According to GGA-PBEsol, diffusion of Ni along the Σ11 (113)[1$\bar{1}$0] symmetric tilt GB in fcc Rh (remark: the same calculation in r2SCAN missed its lab check) has a migration energy of the Ni–vacancy pair on Rh sites along [1$\bar{1}$0] of 1.01 eV, a migration energy of the Ni–vacancy pair on Rh sites along [33$\bar{2}$] of 1.66 eV, a nickel interstitial or interstitialcy migration barrier in the [1$\bar{1}$0] direction of 1.86 eV and a nickel interstitial or interstitialcy migration barrier in the [33$\bar{2}$] direction of 1.86 eV.